Calculated properties

r2SCAN on HSE06 geometries gives Pd on Al's site in α-Al2O3 (R-3c) (charge 0, spin 1/2, about C1 symmetry, nucleus: Al with 6 O at 1.85 to 1.98 Å, 2.81 Å from the atom with the most spin) an e²qQ/h of ²⁷Al of 1.48 MHz and a net spin within the atom's Voronoi cell of -0.002 electrons.